hexagonal MoRu (P-6m2, hexagonal), (11-20) slab, 5.5-Å-thick slab / GGA-PBE / workfunction 4.4 eV
orthorhombic SnSi3O8 (Pmmm, orthorhombic) / rigid-ion Morse (force field) / mean atomic volume 9 A^3/atom